Computed values

Na3NiCr3S8 (R-3m); DFT-r2SCAN; mean spins with what they induce (Cr): 3 μB
Rb3CoO3 (P6_3/m); r2SCAN+U; mean spins with what they induce (Co): 4 μB
Pd3Pt2Ag (P4/mmm); DFT-r2SCAN; mean spins with what they induce (Pt): 0.46 μB
LaFeC2 (Amm2); DFT-r2SCAN (remark: With all its spins parallel, the crystal lies 116 meV per spin above this order in r2SCAN, which is far more than in the model. So its spins don't follow the model, and none of these values can be relied on); mean spins with what they induce (Fe): 1.86 μB
Ag3PdF6 (Fmmm); DFT-r2SCAN; mean spins with what they induce (Pd): 1 μB
Rb2TlCo2F7 (Imm2); r2SCAN+U; mean spins with what they induce (Co): 3 μB
NaGdCr2O8 (I-4m2); DFT-r2SCAN; mean spins with what they induce (Gd): 7 μB
Cu(IO3)2·2H2O (P2_1/c); r2SCAN+rVV10; mean spins with what they induce (Cu): 1 μB
NiFeF4 (Pnc2); r2SCAN+U; mean spins with what they induce (Ni): 2 μB; mean spins with what they induce (Fe): 4 μB
HfCo2Ir (P4/mmm); DFT-r2SCAN (remark: With all its spins parallel, the crystal lies 12 meV per spin above this order in r2SCAN, which is far less than in the model. So its spins don't follow the model, and none of these values can be relied on); mean spins with what they induce (Co): 1.28 μB
MnTeO4 (Cmmm); DFT-r2SCAN; mean spins with what they induce (Mn): 4.73 μB
V4FeRu (P4/mmm); DFT-r2SCAN; mean spins with what they induce (Fe): 1.97 μB
Zn2MnSbO6 (P2_1/m); r2SCAN+U (remark: Some of its fitted couplings may be false, so none of these values can be relied on); mean spins with what they induce (Mn): 4 μB
BaPdAsO6 (P312); DFT-r2SCAN; mean spins with what they induce (Pd): 0.99 μB
K3CrO4 (Fmm2); r2SCAN+U; mean spins with what they induce (Cr): 1 μB
Li2MgIrO4 (P2/m); DFT-r2SCAN; mean spins with what they induce (Ir): 0.99 μB
HgVTeO6 (C2/c); DFT-r2SCAN; mean spins with what they induce (V): 1 μB
EuGdAuTe3 (P21/m); r2SCAN+U; mean spins with what they induce (Eu): 6.97 μB; mean spins with what they induce (Gd): 6.98 μB
LiPdGaF6 (P-31c); DFT-r2SCAN; mean spins with what they induce (Pd): 2 μB
K2TlFeF6 (P2_1/c); r2SCAN+U; mean spins with what they induce (Fe): 5 μB
CrMoS4 (P-6m2); DFT-r2SCAN; mean spins with what they induce (Cr): 1.22 μB
K2MgCrF6 (I4/mmm); r2SCAN+U; mean spins with what they induce (Cr): 4 μB
CsCr3S3 (P6_3/m); DFT-r2SCAN; mean spins with what they induce (Cr): 3.44 μB
Ca2PdRuO6 (C2/m); DFT-r2SCAN; mean spins with what they induce (Pd): 0.24 μB; mean spins with what they induce (Ru): 2.24 μB
CaAgZnF6 (P4_2nm); DFT-r2SCAN; mean spins with what they induce (Ag): 1 μB
CsCoCl3 (P6_3/mmc); r2SCAN+U+rVV10; mean spins with what they induce (Co): 3 μB
MoO(PO4) (Pnma); r2SCAN+U; mean spins with what they induce (Mo): 1 μB
VCu2 (P6/mmm); DFT-r2SCAN (remark: With all its spins parallel, the crystal lies 60 meV per spin above this order in r2SCAN, which is far less than in the model. So its spins don't follow the model, and none of these values can be relied on); mean spins with what they induce (V): 1.12 μB
CrVF5 (C2/c); r2SCAN+U; mean spins with what they induce (Cr): 4 μB; mean spins with what they induce (V): 2 μB
SrMnGe (P4/nmm); DFT-r2SCAN; mean spins with what they induce (Mn): 4.56 μB
CuMnFeO4 (P4_122); DFT-r2SCAN; mean spins with what they induce (Mn): 2.9 μB; mean spins with what they induce (Fe): 4.9 μB
Tl3RuCl7 (Cm); r2SCAN+rVV10; mean spins with what they induce (Ru): 2 μB